Computed values

DFT (r2SCAN) predicts that (111) cleavage through a layer of substitutional Hf on Cu sites in copper (Cu) (Fm3̄m) (Hf coverage 4.52 atoms nm⁻² or 1 per 4 primitive 1×1 cells, no net cell charge, cleavage through a 2.06 Å interlayer gap) has a rigid decohesion energy at an opening of 0.25 Å of 0.259 J/m2, a rigid decohesion energy at an opening of 0.45 Å of 0.647 J/m2, a rigid decohesion energy at an opening of 0.5 Å of 0.751 J/m2, a rigid decohesion energy at an opening of 0.65 Å of 1.058 J/m2, a rigid decohesion energy at an opening of 0.9 Å of 1.525 J/m2 and a rigid decohesion energy at an opening of 1.4 Å of 2.197 J/m2.
DFT (r2SCAN) predicts that cleavage along a (111) plane decorated with H interstitials in aluminum (Al) (Fm3̄m) (H coverage 4.84 atoms nm⁻² or 1 per 3 primitive 1×1 cells, no net cell charge, cleavage through a 2.30 Å interlayer gap) has a decohesion energy for complete rigid separation of 1.497 J/m2.
DFT (r2SCAN) gives (111) cleavage through a layer of substitutional Zn on Si sites in silicon (Si) (Fd3̄m) (Zn coverage 1.95 atoms nm⁻² or 1 per 4 primitive 1×1 cells, no net cell charge, cleavage through a 2.36 Å interlayer gap) a rigid decohesion energy at an opening of 2.2 Å of 2.727 J/m2 and a decohesion energy for complete rigid separation of 2.852 J/m2.